Ag₄ClI₃ (#156) / LDA / harmonic mean of the directional hole effective masses: 0.540 m0
matlockite-type SrFBr (P4/nmm), -3% uniaxial strain along [110] / PBEsol (remark: doubtful) / harmonic mean of the directional hole effective masses: 4.249 m0
Ga₃InP₄ (#8) / GLLB-SC / harmonic mean of the directional hole effective masses: 0.238 m0
Al₂InN₃ (#164), biaxially strained by -1% in the (0001) plane / PBE (remark: doubtful) / harmonic mean of the directional hole effective masses: 0.687 m0